First-principles data

compound & symmetry & system & method & remark & result \\
\hline
Aurivillius-phase strontium bismuth tantalum oxide & Cmc2$_1$, no. 36 & gallium at the tantalum position (GaTa), using elemental reference phases for the atomic chemical potentials & DFT-HSE06 & a hybrid suits this metal reservoir poorly; not checked against measurements & defect formation energy with E$_F$ halfway between the VBM and CBM 6.14 eV; most stable charge state with the Fermi level at midgap -2 e; charge-state +2 formation energy (E$_F$ at the VB maximum) 6.14 eV; charge-state +1 formation energy (E$_F$ at the VB maximum) 6.75 eV; charge-state 0 formation energy (E$_F$ at the VB maximum) 7.79 eV; charge-state -2 formation energy (E$_F$ at the VB maximum) 9.89 eV \\
monoclinic gallium sesquioxide & - & chlorine at the oxygen position complexed with lithium at the gallium position (ClO–LiGa), charge 0, spin 1/2, on the Ga site with 4 O at a mean 1.84 Å and the O site with 3 Ga at a mean 1.91 Å, about C1 symmetry, nucleus: Ga with 4 O at 1.83 to 1.86 Å, 3.22 Å from the atom with the most spin & DD-PBE0 on HSE06 geometries & the sign means little, as η is near 1 & ⁶⁹Ga quadrupolar coupling constant C$_Q$ 16.2 MHz \\